DFT results

Sr-adjacent fourfold vacancy in the HfO₂ lattice at a Δμ(O) of −1 eV by HSE06 hybrid DFT => thermal ionization energy of the first trapped electron 1.85 eV, relaxation energy E_rel of the first electron 1.20 eV